Simulation summary

compound & space group & system & functional & remark & result \\
\hline
thallium tungstate & C2, monoclinic & - & HSE06 & - & computed direct band gap 4.35 eV \\
RbBiO3 & Fd-3m & - & r2SCAN & - & V/N 17.2 A^3/atom \\
KLiTlMgSbSe4 & R3m & - & HSE06 & - & computed direct band gap 1.08 eV \\
InPt5Si & P4/mmm, tetragonal & - & r2SCAN & - & V/N 16.0 A^3/atom \\
Sr3NaSbO6(11-20) slab & R-3c, rhombohedral & - & r2SCAN+rVV10 & - & ionisation energy 3.96 eV \\
AlAc2P3 & Pnma, orthorhombic & - & HSE06 & - & computed direct band gap 0.43 eV \\
half-Heusler NbCoSb & F-43m & - & r2SCAN & - & V/N 17.5 A^3/atom \\
Sn7Pt4Li(111) slab & P-43m, cubic & slab: large & the study of adsorption in BEEF-vdW (on RPBE's structures) & - & standard deviation of the oxygen adsorption energy over the BEEF-vdW ensemble 0.63 eV; BEEF-vdW ensemble standard deviation of the CO adsorption energy 0.14 eV; σ_BEEF-vdW(ΔE_ads(O) − ΔE_ads(CO)) 0.70 eV \\
Re5Nb3Ta2(001) slab & P4/mmm, tetragonal & - & r2SCAN & - & surface formation energy 3.45 J/m^2 \\
Al2YC2(0001) slab & P63/mmc, hexagonal & - & r2SCAN & - & surface formation energy 1.30 J/m^2 \\
magnesium selenate & Cmcm, orthorhombic & - & r2SCAN & - & equilibrium crystal shape (ECS) elongation 1.01; flatness of the equilibrium crystal shape 1.33; percentage area of the main crystallographic form in the equilibrium habit 42 %; ⟨γ⟩_Wulff 0.61 J/m^2; nanoparticle formation energy (size 5 nm) -1.507 eV atom⁻¹; Wadell sphericity of the Wulff polyhedron 0.91 \\
NbAcO4 & P21/c, monoclinic & - & r2SCAN+rVV10 & - & enthalpy of formation -3.39 eV atom⁻¹ \\
Sr3B2N4(210) slab & Pm-3m, cubic & - & r2SCAN+rVV10 & perhaps lowered by a distortion & surface formation energy 1.29 J/m^2 \\
Lu6YO12H3 & P-6, hexagonal & - & r2SCAN & - & density 8.21 g/cm^3; formation energy with respect to competing phases 170 meV per atom; energy of cohesion 6.37 eV atom⁻¹ \\
Nb3Te2I4(100) slab & C2/m, monoclinic & - & r2SCAN+D4 & - & ionisation energy 4.67 eV \\
InSbTe3 & P321, trigonal & - & r2SCAN+rVV10 & - & density 6.13 g/cm^3; formation energy with respect to competing phases 32 meV per atom; energy of cohesion 2.83 eV atom⁻¹ \\
rubidium cadmium bromide & Pnma, orthorhombic & Se_Br center & the study of a defect (r2SCAN+rVV10, against HSE06's band edges) & - & energy of formation of the defect with the Fermi energy at the gap centre, in the growth limit that favours it 0.78 eV \\
NbAlBr8 & Cmcm, orthorhombic & - & r2SCAN+rVV10 & - & density 3.99 g/cm^3; formation energy with respect to competing phases 2 meV per atom; energy of cohesion 3.34 eV atom⁻¹ \\
HfAl4C4 & P63mc & - & r2SCAN & - & computed electronic band gap 0.19 eV \\
NaTbS2 & R-3m & - & r2SCAN & - & shear modulus μ 33 GPa; Young's modulus 82 GPa \\
ZnLiGe3N5 & P21, monoclinic & - & r2SCAN & - & total magnetic moment per atom 0.00 Bohr magnetons per atom \\
Mg3SeS2 & Immm, orthorhombic & - & DD-r2SCANH with spin-orbit coupling & - & computed electronic band gap 4.02 eV \\
Au2SiS3(001) slab & P-1, triclinic & - & r2SCAN+rVV10 & may be polar & surface formation energy 0.38 J/m^2 \\
WAlScO6 & P-31c, trigonal & - & r2SCAN & - & enthalpy of formation -3.01 eV atom⁻¹ \\